First-principles data

r2SCAN meta-GGA run on Li2S [P63/mmc] finished: volumetric mass density = 1.80 g/cm^3, decomposition energy (negative if stable) = 139 meV atom⁻¹, cohesion energy = 3.41 eV atom⁻¹; vs observed: Li2S (Fm-3m): density = 1.66 g/cm³; Li2S (antifluorite, Fm-3m): cohesive energy = 250.8 kcal/mol
r2SCAN meta-GGA run on orthorhombic La2Co3 [Cmce] finished: volumetric mass density = 7.56 g/cm^3, decomposition energy (negative if stable) = 37 meV atom⁻¹, cohesion energy = 4.43 eV atom⁻¹, density of states at the Fermi level = 0.69 per eV per atom
r2SCAN+U run on orthorhombic MgV4O10 [Amm2] finished: volumetric mass density = 3.18 g/cm^3, decomposition energy (negative if stable) = 67 meV atom⁻¹
r2SCAN meta-GGA run on tetragonal SrPd2P2 [P4/mmm] finished: volumetric mass density = 6.72 g/cm^3, cohesion energy = 4.24 eV atom⁻¹, density of states at the Fermi level = 0.331 per eV per atom